DFT results

rev-vdW-DF2 predicts that the reaction MoH2* → MoH* + H* on Mo(321) has a Mo–H distance in the transition state, breaking bond of 2.79 Å, an imaginary frequency of the transition state (magnitude, rigid slab) of 295 1/cm, a Q_ads^TS (Bader, net) of -0.80 e and a zero-point energy contribution to the forward activation barrier of -0.04 eV.